Calculated properties

Sr2AuGe2 in C2/m was studied in r²SCAN, where its elastic constant (C46) equals -6.3 GPa.